Simulation summary

Ti2S3 (titanium(III) sulfide) [P-31c, #163], neutral titanium vacancy defect (site 2 of 3), 40-atom cell by PBEsol → average outward displacement of the defect's nearest neighbors -0.008 Å, maximum change in position of a host atom 0.065 Å
W3Mo3Ru7 [R3m, #160], neutral molybdenum vacancy defect (next to 2 Mo and 6 Ru), 52-atom cell by r2SCAN → average outward displacement of the defect's nearest neighbors -0.068 Å, maximum change in position of a host atom 0.268 Å
Pt2Ni2Cu2Al9 [P-3m1, #164], neutral aluminum vacancy defect (next to 6 Al, 4 Cu and 1 Pt), 45-atom cell by r2SCAN → average outward displacement of the defect's nearest neighbors -0.049 Å, maximum change in position of a host atom 0.182 Å
Ca2Ir4ZnGe3 [P-4m2], neutral Ca vacancy, 30-atom cell by r2SCAN → average outward displacement of the defect's nearest neighbors -0.020 Å, maximum change in position of a host atom 0.076 Å
BeCd4Te5 [Imm2, #44], neutral tellurium vacancy defect (next to 2 Be and 2 Cd), 30-atom cell by r2SCAN → average outward displacement of the defect's nearest neighbors -0.001 Å, maximum change in position of a host atom 0.745 Å
Ca3Ga4Al2 [C2/m, #12], neutral calcium vacancy defect (12-fold site), 27-atom cell by r2SCAN → average outward displacement of the defect's nearest neighbors 0.059 Å, maximum change in position of a host atom 0.112 Å
W4MoSi10 [Immm, #71], neutral tungsten vacancy defect (site 1 of 2), 30-atom cell by r2SCAN → average outward displacement of the defect's nearest neighbors -0.045 Å, maximum change in position of a host atom 0.060 Å
Pb2CoTeO6 [C2/m], neutral O vacancy (site 1 of 2), 30-atom cell by HSE06 → average outward displacement of the defect's nearest neighbors 0.024 Å, maximum change in position of a host atom 0.206 Å
K3LiIrO4 [C2/c, #15], neutral potassium vacancy defect (4-fold site), 36-atom cell by r2SCAN → average outward displacement of the defect's nearest neighbors 0.124 Å, maximum change in position of a host atom 0.293 Å
TaNbMo2C3 [R3m, #160], neutral carbon vacancy defect (next to 3 Mo and 3 Nb), 28-atom cell by r2SCAN → average outward displacement of the defect's nearest neighbors 0.032 Å, maximum change in position of a host atom 0.097 Å
TaMoCo5Al [Amm2], neutral Co-on-Mo antisite, 32-atom cell by r2SCAN (remark: doubtful) → average outward displacement of the defect's nearest neighbors -0.037 Å, maximum change in position of a host atom 0.104 Å
Ta3Mo3C4 [P4mm, #99], neutral molybdenum vacancy defect (site 1 of 3), 40-atom cell by r2SCAN → average outward displacement of the defect's nearest neighbors -0.100 Å, maximum change in position of a host atom 0.189 Å
MgY2HfO6 [R3, #146], neutral yttrium antisite on the hafnium site, 40-atom cell by r2SCAN → average outward displacement of the defect's nearest neighbors 0.124 Å, maximum change in position of a host atom 0.171 Å
HfFePtAl [F-43m, #216], neutral hafnium antisite on the aluminum site, 32-atom cell by r2SCAN → average outward displacement of the defect's nearest neighbors 0.006 Å, maximum change in position of a host atom 0.046 Å
InGa5As3Sb3 [Pm, #6], neutral indium antisite on the arsenic site (site 3 of 3), 24-atom cell by r2SCAN → average outward displacement of the defect's nearest neighbors 0.101 Å, maximum change in position of a host atom 0.133 Å
CoNi2 [Immm], neutral Ni-on-Co antisite, 27-atom cell by r2SCAN → average outward displacement of the defect's nearest neighbors 0.008 Å, maximum change in position of a host atom 0.017 Å
CaIr2In7 [I4/mmm, #139], neutral indium vacancy defect (12-fold site), 30-atom cell by r2SCAN → average outward displacement of the defect's nearest neighbors -0.022 Å, maximum change in position of a host atom 0.048 Å
Zr5Ti3N8 [Cmm2, #35], neutral zirconium vacancy defect (site 4 of 4), 32-atom cell by r2SCAN → average outward displacement of the defect's nearest neighbors 0.071 Å, maximum change in position of a host atom 0.134 Å
Hg4SSe2Te [I-42m, #121], neutral mercury antisite on the selenium site, 32-atom cell by r2SCAN → average outward displacement of the defect's nearest neighbors 0.144 Å, maximum change in position of a host atom 0.202 Å
La4Sn3 [I-43d], neutral La vacancy, 28-atom cell by r2SCAN → average outward displacement of the defect's nearest neighbors -0.033 Å, maximum change in position of a host atom 0.423 Å
HfTi5Nb2N8 [I4/mmm, #139], neutral niobium vacancy defect, 32-atom cell by r2SCAN → average outward displacement of the defect's nearest neighbors 0.009 Å, maximum change in position of a host atom 0.119 Å
TaW2Mo3C3 [Cm, #8], neutral carbon vacancy defect (next to 2 Mo, 2 Ta and 2 W), 27-atom cell by PBEsol → average outward displacement of the defect's nearest neighbors -0.032 Å, maximum change in position of a host atom 0.051 Å
BaAu12 [C2/m, #12], neutral gold vacancy defect (site 4 of 6), 26-atom cell by PBEsol → average outward displacement of the defect's nearest neighbors -0.036 Å, maximum change in position of a host atom 0.257 Å
WMoCuAl9 [P312, #149], neutral aluminum vacancy defect (site 1 of 4), 36-atom cell by r2SCAN → average outward displacement of the defect's nearest neighbors -0.043 Å, maximum change in position of a host atom 0.302 Å